Computed values

## amorphous InGaZnO4 (a-InGaZnO4), O atom (bonded to 2 In and 1 Ga; 3.00 Å from the defect) at interstitial H (charge -1; as a hydroxyl; nearest metals Zn at 2.4 Å, Zn at 2.5 Å, In at 2.6 Å, Zn at 3.0 Å and Ga at 3.4 Å)
r²SCAN results
remark: not checked against measurements; a learned potential made the glass; metals trap two of the electrons, and in HSE06 such forms are almost never as stable as charge +1; without the cell's charged background, about 0.2 eV higher per unit of positive charge; with the core hole its sign may differ
O 1s binding energy shift in the initial-state approximation, relative to the O mean in the pristine film: 0.13 eV
defect-induced initial-state shift in the O 1s binding energy of the same atom: 0.31 eV